formula	symmetry	system	method	remark	result
monoclinic CoAlSi	P2₁/m	neutral antisite Si on the Co sublattice, pure-element reservoirs, 36-atom supercell	GGA-PBEsol	-	E_f 2.21 eV
hedyphane (Ca₂Pb₃As₃O₁₂Cl)	-	-	GGA-PBEsol	-	calculated E_gap 3.38 eV
tetragonal Ir₅InAl₄	P4/mmm	-	HSE06 hybrid DFT	-	calculated E_gap 0.00 eV
cubic Mg₂AuAg	Fm3̄m	Cd-on-Mg substitution, on 1 of 16 sublattice sites	AM05	doubtful: it includes the strain energy of another functional's geometry	energy of substitution 0.49 eV
tetragonal V₅MoSi₂	P4̄m2	Fe-on-vanadium substitution (site 1 of 2), on 1 of 20 sublattice sites	r2SCAN meta-GGA	-	unit-cell parameter a 4.679 angstrom; unit cell dimension c 4.732 angstrom; mean dopant-site bond length (CN = 14) 2.717 angstrom; volumetric strain based on volume per atom -0.990 %
rhombohedral InAl₅N₄As₂	R3	neutral As-site vacancy (next to 3 Al and 1 In), simulation box of 48 atoms	GGA-PBEsol	doubtful	calculated max. energy gap near EF 0.582 eV
CaZn2Bi2	P-3m1	(10-11) surface, 10.4 Å film	r²SCAN+SOC	-	conduction band minimum below the vacuum level 3.51 eV
TaW2MoSe8	P-6m2	neutral Se vacancy (site 1 of 4), 36-atom cell	rVV10	-	density of electronic states g(E) within roughly 0.4 eV on either side of the Fermi level 0.305 states/eV per atom
monoclinic SrAgBiSe₃	P2₁/m	Sb-on-Bi substitution, on 1 of 4 sublattice sites	mBEEF	doubtful: it includes the strain energy of another functional's geometry	energy of substitution 0.40 eV
monoclinic Tl₂ReCl₂Br₄	C2/m	(001) facet, d_slab = 17.7 Å	HSE06 hybrid DFT	not the ground state	surface energy γ 0.04 J/m²
trigonal Fe₅Si	P3̄m1	-	HSE06 hybrid DFT	-	density of electronic states g(E) within roughly 0.2 eV on either side of the Fermi level 0.373 states/eV per atom; near-EF spin polarization -37.76 %; highest spin magnetic moment among all atomic sites 2.908 Bohr magnetons
tetragonal FePd₃	I4/mmm	neutral Fe-site vacancy, simulation box of 32 atoms	GGA-PBEsol	-	density of electronic states g(E) within roughly 0.4 eV on either side of the Fermi level 1.000 states/eV per atom; near-EF spin polarization -29.47 %; net magnetic moment of the simulation cell (spin only) 28.96 Bohr magnetons; highest spin magnetic moment among all atomic sites 3.285 Bohr magnetons
monoclinic Ba₂SbSnP	P2₁/m	(100) facet, d_slab = 7.4 Å	N12-SX	-	conduction band minimum below the vacuum level 2.11 eV
cubic Cs₂WBr₆	Fm3̄m	(110) facet, d_slab = 11.2 Å	r2SCAN meta-GGA	-	work function 4.43 eV
monoclinic In₇GaP₆Sb₂	Cm	Ge-on-In substitution (site 4 of 5), on 1 of 14 sublattice sites	DFT-LDA	doubtful: it includes the strain energy of another functional's geometry	energy of substitution 0.92 eV
LiZnBO3	P-1	neutral Li-on-Zn antisite (3-fold site), 48-atom cell, from the pure elements	r2SCAN meta-GGA	-	E_f 0.80 eV
orthorhombic Cd₄ZnS₅	Imm2	-	HSE06 hybrid DFT	-	mean atomic volume 24.3 Å3/atom
triclinic AgPS₄	P1̄	neutral Ag-site vacancy (site 2 of 2), pure-element reservoirs, 36-atom supercell	r²SCAN+D4	-	E_f 1.64 eV
rutile-type PdF₂	P4₂/mnm	(001) facet, d_slab = 8.7 Å	WC	-	work function 5.43 eV
hexagonal close-packed Ni	-	Ga on a lattice site, on 1 of 36 sublattice sites	GGA-PBEsol	-	density of electronic states g(E) within roughly 0.4 eV on either side of the Fermi level 1.584 states/eV per atom; near-EF spin polarization -65.96 %; net magnetic moment of the simulation cell (spin only) 20.65 Bohr magnetons; highest spin magnetic moment among all atomic sites 0.689 Bohr magnetons
monoclinic V₂WMoSi₈	P2/m	Bi-on-Si substitution (next to 1 Mo, 5 Si, 2 V and 2 W), on 1 of 16 sublattice sites	HLE17	-	density of electronic states g(E) within roughly 0.4 eV on either side of the Fermi level 0.338 states/eV per atom
MgCd3Se4	P-43m	-	HSE06 hybrid DFT	-	directionally averaged hole effective mass (harmonic mean) 0.336 m_e; excess enthalpy over a mechanical mixture of F4̄3m CdSe and F4̄3m MgSe 1.531 meV/atom
cubic MoPd₁₂	Im3̄	(001) facet, d_slab = 11.0 Å	GGA-PBEsol	-	surface energy γ 2.00 J/m²
hexagonal Ag₃ZnIn₃	P6₃/mmc	(0001) facet, d_slab = 6.7 Å	HISS	-	calculated E_gap 0.00 eV
BaRh2In	R-3m	(10-10) surface, 8.0 Å film	HISS	-	calculated E_gap 0.00 eV
tetragonal CrAg₈	I4/mmm	-	PET-OMat-S (machine-learned potential)	-	Hill shear modulus 23.66 GPa; VRH Young's modulus 64.86 GPa; single-crystal elastic constant C11 126.8 GPa; single-crystal elastic constant C12 49.26 GPa; single-crystal elastic constant C13 74.58 GPa; single-crystal elastic constant C33 102.8 GPa
cubic SrAuBi	F4̄3m	neutral Sr-site vacancy, simulation box of 24 atoms	GGA-PBEsol	-	density of electronic states g(E) within roughly 0.4 eV on either side of the Fermi level 0.377 states/eV per atom
monoclinic SnSiS₂Te₂	P2₁	-	r²SCAN+D3(BJ)	-	formation energy per atom -0.35 eV/atom
orthorhombic BaLaCuO₄	Fmm2	-	PBEsol+DMFT	-	largest lasting magnetic moment of any d shell in the paramagnetic regime 0.179 Bohr magnetons; maximum equal-time d-shell moment 0.931 Bohr magnetons; quasiparticle mass enhancement 1/Z 1.364
RbHg	P-1	-	GGA-PBEsol	-	formation energy per atom -0.21 eV/atom
wurtz-stannite AgCd₂GaSe₄	Pmn2₁	-	HSE06 hybrid DFT	-	mean atomic volume 27.1 Å3/atom
SrYAuSe3	Cmcm	-	HSE06 hybrid DFT	-	calculated max. energy gap near EF 2.010 eV; calculated energy separation between the highest filled and lowest empty states 2.010 eV